DFT results

YPd3S4 in Pm-3n (no spin) was studied in r2SCAN, where its volume equals 19 Å^3/atom. Pt₈B₇ in Cm, #8 was studied in PBE, where its net magnetic moment μ equals 0.0 μB/atom.